Compound	Space group	Functional	Result
MgCd₃Zr₄Bi₄	Amm2	PET-OMat-S (machine-learned potential)	Hill shear modulus 18.65 GPa; Hill-averaged Young's modulus 50.23 GPa; ν (Hill average) 0.346; longitudinal wave velocity of the polycrystalline aggregate 3.071 km s⁻¹; aggregate shear-wave velocity V_S 1.488 km s⁻¹; elastic Debye temperature θ_D 168.8 K
CaSnAs2O8	C2/m	SevenNet-l3i5+D3(BJ) (machine-learned potential)	Hill shear modulus 36.98 GPa; Hill-averaged Young's modulus 91.21 GPa; ν (Hill average) 0.233; longitudinal wave velocity of the polycrystalline aggregate 4.906 km s⁻¹; aggregate shear-wave velocity V_S 2.894 km s⁻¹; elastic Debye temperature θ_D 399.2 K
W₆SnPb	Pm3̄	MACE-MPA-0 (machine-learned potential)	Hill shear modulus 69.30 GPa; Hill-averaged Young's modulus 192.5 GPa; elastic stiffness coefficient c11 469.2 GPa; elastic stiffness coefficient c12 199.7 GPa; elastic stiffness coefficient c44 42.89 GPa; ν (Hill average) 0.389
AlGa₃Se₄Te₂	Cm	PET-OMAD-S+D3(BJ) (machine-learned potential)	Hill shear modulus 23.18 GPa; Hill-averaged Young's modulus 57.33 GPa; ν (Hill average) 0.237; longitudinal wave velocity of the polycrystalline aggregate 3.550 km s⁻¹; aggregate shear-wave velocity V_S 2.085 km s⁻¹; elastic Debye temperature θ_D 234.9 K
Mg2Co10As3P	C2	MACE-MPA-0 (machine-learned potential)	Hill shear modulus 45.48 GPa; Hill-averaged Young's modulus 122.2 GPa; ν (Hill average) 0.344; longitudinal wave velocity of the polycrystalline aggregate 5.144 km s⁻¹; aggregate shear-wave velocity V_S 2.509 km s⁻¹; elastic Debye temperature θ_D 358.4 K
MgHg₂Zn₂S₅	C222₁	PET-OMat-S (machine-learned potential)	Hill shear modulus 21.99 GPa; Hill-averaged Young's modulus 58.58 GPa; ν (Hill average) 0.332; longitudinal wave velocity of the polycrystalline aggregate 4.138 km s⁻¹; aggregate shear-wave velocity V_S 2.077 km s⁻¹; elastic Debye temperature θ_D 242.7 K
Mn4Be3S6Se	R3m	PET-OMat-S (machine-learned potential)	Hill shear modulus 24.12 GPa; Hill-averaged Young's modulus 62.95 GPa; elastic stiffness coefficient c11 84.74 GPa; elastic stiffness coefficient c12 27.56 GPa; elastic stiffness coefficient c13 35.85 GPa; elastic stiffness coefficient c33 128.0 GPa
Ni₄Cu₅	I4/mmm	MACE-MPA-0 (machine-learned potential)	Hill shear modulus 63.40 GPa; Hill-averaged Young's modulus 166.9 GPa; elastic stiffness coefficient c11 257.1 GPa; elastic stiffness coefficient c12 62.60 GPa; elastic stiffness coefficient c13 132.4 GPa; elastic stiffness coefficient c33 192.0 GPa